Crystal	Space group	Theory	Theoretical energy band gap [eV]
aluminum molybdenum oxide AlMoO₄	C2/m	DFT (LDA)	0.90